{"compound": "bare TiN(100)", "system": "reaction [C2H5S]* + MoCl5 → Cl* + [C2H5S]MoCl4* at a full inhibitor layer of diethyl disulfide (bound by Et2S2 → 2 C2H5S*; 2.8 per nm²), less one molecule per cell,, 1.78 nm² cell, gas at 10 Pa", "method": "transition-state theory on rev-vdW-DF2//r²SCAN+rVV10", "remark": "not checked against measurements; from a constrained structure, not a true saddle; in the adsorbed product the ligand only bridges to the surface; with estimated vibrations", "decadic logarithm of the reverse reaction rate constant, k in s⁻¹, at 400 °C": 11.7}
{"compound": "amorphous HfO2 with 6.7 OH per nm²", "system": "reaction [C7H5O2]* + Hf(NMe2)4 → NMe2* + [C7H5O2]Hf(NMe2)3* (Hf(NMe2)4 = tetrakis(dimethylamido)hafnium) at a full inhibitor layer of benzoic acid (bound by PhCOOH + OH* → C7H5O2* + H2O; 5.0 per nm²), 1.19 nm² cell", "method": "rev-vdW-DF2//r²SCAN+rVV10", "remark": "not checked against measurements; from a constrained structure, not a true saddle; one patch of a glass that a learned potential made", "TS energy relative to separated reactants [eV]": 6.14, "reaction barrier from the adsorbed state [eV]": 6.80}
{"compound": "bare W(110) surface", "system": "reaction Hf(MeCp)2Me2 → C14H19Hf* + H* (by C-H scission; Hf(MeCp)2Me2 = dimethylbis(methylcyclopentadienyl)hafnium) at a full inhibitor layer of butanethiol (bound by BuSH → C4H9S* + ½ H2; 6.1 per nm²), 1.48 nm² cell, gas at 10 Pa", "method": "transition-state theory on rev-vdW-DF2//r²SCAN+rVV10", "remark": "not checked against measurements; from a constrained structure, not a true saddle; the inhibitors move aside, over an unknown barrier; with estimated vibrations", "base-10 logarithm of the unimolecular rate constant from the adsorbed state in s⁻¹ at 250 °C": -55.5}
{"compound": "bare Cu(111) surface", "system": "reaction [C6H6N]* + TiI4 → I* + [C6H6N]TiI3 at a full inhibitor layer of aniline (bound by aniline → C6H6N* + ½ H2; 5.4 per nm²), less one molecule per cell,, 1.48 nm² cell, gas at 10 Pa", "method": "transition-state theory on rev-vdW-DF2//r²SCAN+rVV10", "remark": "not checked against measurements; a lower path may exist; from a constrained structure, not a true saddle; the final products' energy is unknown; with estimated vibrations", "base-10 logarithm of the per-site net rate in s⁻¹ at 250 °C, assuming no competing reactions": -21.9, "base-10 logarithm of the per-site net rate in s⁻¹ at 400 °C, assuming no competing reactions": -17.2, "base-10 logarithm of the per-site net rate in s⁻¹ at 550 °C, assuming no competing reactions": -14.1}